Crystal, Space group, Case, Method, Remark, Result, measured
Ni₃IrTi₄, "R3̄m, No. 166", +0.8% biaxial strain in the (0001) plane, HSE06, -, "density of states within about 0.2 eV of the Fermi energy 0.785 states/eV per atom; elastic strain energy 1.411 meV atom⁻¹; average in-plane normal stress (+ tensile, − compressive) 1.640 GPa", -
CuLi₅O₂Te, "P4/mmm, No. 123", -, GGA-PBEsol, -, K0 48 GPa, -
CdAg₂SiS₃Te, "Cm, No. 8", "+2.4% biaxial strain in the (001) plane, other dimensions held", HSE06, -, "theoretical Eg (direct) 1.633 eV; hole effective mass (harmonic mean over directions) 0.847 m_e; elastic strain energy 8.713 meV atom⁻¹; average in-plane normal stress (+ tensile, − compressive) 2.418 GPa", -
Zr3TiO8, I-42m, +1.6% biaxial strain in the (001) plane, mBJ, doubtful, hole effective mass (harmonic mean over directions) 2.041 m_e, -
Ca3Ni8In, R3m, -, GGA-PBEsol, -, density of states within about 0.4 eV of the Fermi energy 0.863 states/eV per atom, -
Cu₂PtMn, "I4/mmm, No. 139", spins parallel, GGA-PBEsol, -, volume 13 Å^3/atom, -
VLa₃Sb₅, "P6₃/mcm, No. 193", -, PET-OMat-S (machine-learned potential), -, elastic constant C44 27.60 GPa; Poisson's ratio (Voigt–Reuss–Hill average) 0.281; polycrystalline longitudinal elastic wave velocity vl 3.664 km/s; S-wave velocity of the polycrystalline material 2.022 km/s; Debye temperature ΘD from the average sound velocity 222.2 K, -
Cu₃Co, "I4/mmm, No. 139", -, r²SCAN, -, formation enthalpy 0.1 eV/atom, -
In₆BiNi₂Pd, "Pm, No. 6", -, SevenNet-0 (machine-learned potential), -, Hill-averaged shear modulus GH 10.03 GPa; polycrystalline Young's modulus (Hill) 28.26 GPa; Poisson's ratio (Voigt–Reuss–Hill average) 0.409; polycrystalline longitudinal elastic wave velocity vl 2.781 km/s; S-wave velocity of the polycrystalline material 1.091 km/s; Debye temperature ΘD from the average sound velocity 131.2 K, -
Zn₃Ba₂, "R3̄m, No. 166", -, r²SCAN, -, ρ 4.685 g/cc; mean nearest-neighbor separation 3.169 angstrom; cell parameter a 4.727 angstrom; unit cell dimension c 25.87 angstrom; first-shell ⟨d⟩ at the Zn site 3.114 angstrom, -
Ag4Ge2S4TeSe, Cm, -2% biaxial strain in the (001) plane, GGA-PBEsol, -, volume 23 Å^3/atom, -
ZnSn₅Se₃Te₃, "P3m1, No. 156", -, HSE06, -, density of states within about 0.4 eV of the Fermi energy 0.093 states/eV per atom, -
TiTa2Mo, P4/mmm, -, r²SCAN, -, K0 182 GPa, -
Al₂SrRa₂As₄, "C2/m, No. 12", -, GGA-PBEsol, -, volume 28 Å^3/atom, -
Al₄Mn₃, "I4/mmm, No. 139", -, r²SCAN, -, magnetic moment 1.3 Bohr magnetons per atom, -
Ga₄CdSb₄Se, "R3m, No. 160", -, GGA-PBEsol, -, volume 29 Å^3/atom, -
body-centered tetragonal NbO₂, "I4₁/a, No. 88", -, DD-r²SCANH, -, theoretical bandgap 1.4 eV, band gap = 0.88 eV
BiAu₂Ba₄P, "Pmmm, No. 47", -, MACE-MPA-0 (machine-learned potential), without LO-TO splitting, highest Γ-point phonon frequency 114 cm⁻¹, -
zinc-blende CdSe, "F4̄3m, No. 216", +1.6% biaxial strain in the (110) plane, evGW0@r²SCAN, -, theoretical bandgap 1.5 eV, "unstrained CdSe (zincblende, F-43m): band gap = 1.7 eV (300 K)"
C₄H₄N₆S₂, "C2/c, No. 15", at 8 GPa, rVV10, -, lowest optical-branch frequency at the BZ center (negative for an imaginary mode) 65.15 cm⁻¹, -
beta-U₃O₈, -, -, PBEsol+U+SOC, -, magnetic moment 0.1 Bohr magnetons per atom, -
2H-AlCuO₂, "P6₃/mmc, No. 194", +2.25% shear strain between [1-100] and [0001], PBEsol+D3(BJ), -, elastic strain energy 0.522 meV atom⁻¹; shearing stress 0.764 GPa, -
Cd2Zn6S5Te3, P3m1, -, HSE06, -, theoretical Eg (direct) 0.632 eV, -
Hf₂Mg₂SbAs, "Cmcm, No. 63", -1% biaxial strain in the (001) plane, GGA-PBEsol, -, "density of states within about 0.4 eV of the Fermi energy 0.423 states/eV per atom; elastic strain energy 2.809 meV atom⁻¹; average in-plane normal stress (+ tensile, − compressive) -2.147 GPa", -
NiRu₂GeSi₂, "P4/mmm, No. 123", -, GGA-PBEsol, without LO-TO splitting, highest Γ-point phonon frequency 413 cm⁻¹, -
BiNi₄Hf₄Sb₃, "Pmm2, No. 25", -, r²SCAN+rVV10, -, volume 21 Å^3/atom, -
OsKRbO₂F₄, "Cm, No. 8", at 12 GPa, r²SCAN, -, theoretical bandgap 1.7 eV, -
CuAu₂SbS₄, "I4̄2m, No. 121", on the lattice of Ag2CuSbS4, r²SCAN, -, density of states within about 0.2 eV of the Fermi energy 0.241 states/eV per atom, -
TiRb₂Br₄I₂, "C2/m, No. 12", -, BEEF-vdW, -, theoretical bandgap 1.2 eV, -
C₃H₆CrN₂O₆, "P2₁/m, No. 11", -1.5% biaxial strain in the (001) plane, r²SCAN, doubtful, hole effective mass (harmonic mean over directions) 4.791 m_e, -
MoV₂S₆, "P1̄, No. 2", -, r²SCAN+rVV10, -, volume 18 Å^3/atom, -
Ca₃As₂, "P6₃/mmc, No. 194", -, TASK, -, electron band mass 1.03 m_e, -